Crystal  Space group  Case  Functional  Remark  Result
monoclinic LiCoF₄  P2₁/c  -  MACE-MPA-0 (machine-learned potential)  not the ground state  lowest optical phonon at the zone centre (negative if imaginary) 73.66 cm⁻¹
chalcopyrite zinc germanium diarsenide  I4̄2d  -2% uniaxial strain along [001]  PBE  -  lowest optical phonon at the zone centre (negative if imaginary) 65.35 cm⁻¹
alpha-titanium nitride bromide  Pmmn  -1.5% biaxial strain in the (001) plane  LDA  -  lowest optical phonon at the zone centre (negative if imaginary) 74.33 cm⁻¹
tetragonal Li₂ClF  P4/mmm  -1.5% uniaxial strain along [100]  PBE  -  lowest optical phonon at the zone centre (negative if imaginary) -259.0 cm⁻¹; mean electronic relative permittivity 2.546; long-wavelength refractive index (mean over directions) 1.595
hexagonal tantalum monophosphide (TaP)  P6̄m2  on the lattice of MoP  PBEsol  -  lowest optical phonon at the zone centre (negative if imaginary) 420.7 cm⁻¹
trigonal SrCdZnAs₂  P3m1  +3% biaxial strain in the (0001) plane  PBEsol  -  lowest optical phonon at the zone centre (negative if imaginary) 58.63 cm⁻¹
monoclinic Li₃Hg₂SbO₆  C2/m  -  PET-OMat-S (machine-learned potential)  -  lowest optical phonon at the zone centre (negative if imaginary) 30.19 cm⁻¹
orthorhombic Pd₅CoGeSi₂  Amm2  -  PET-OMat-S (machine-learned potential)  -  lowest optical phonon at the zone centre (negative if imaginary) 66.30 cm⁻¹
tetragonal ScGaAl₂N₄  P4mm  -3% uniaxial strain along [100]  PBE  -  lowest optical phonon at the zone centre (negative if imaginary) 149.8 cm⁻¹
Mg3CuZn2O6  Cm  -  MACE-MPA-0 (machine-learned potential)  -  lowest optical phonon at the zone centre (negative if imaginary) 79.03 cm⁻¹
Cu2InGaO4  P-3m1  -  PBE+U+D3(BJ)  -  lowest optical phonon at the zone centre (negative if imaginary) 34.20 cm⁻¹
rhombohedral Co₂CuAl₂  R3̄m  -  PET-OMat-S (machine-learned potential)  -  lowest optical phonon at the zone centre (negative if imaginary) 94.07 cm⁻¹
rhombohedral ZnTiCO  R3m  -  PBE  -  lowest optical phonon at the zone centre (negative if imaginary) 136.7 cm⁻¹
InN  F-43m  +2% biaxial strain in the (111) plane  PBE  -  lowest optical phonon at the zone centre (negative if imaginary) 412.8 cm⁻¹
1T-hafnium disulphide  -  -3% biaxial strain in the (0001) plane  LDA  -  lowest optical phonon at the zone centre (negative if imaginary) 153.3 cm⁻¹
tetragonal CaTe₃  P4/mmm  -  SevenNet-0 (machine-learned potential)  -  lowest optical phonon at the zone centre (negative if imaginary) -66.25 cm⁻¹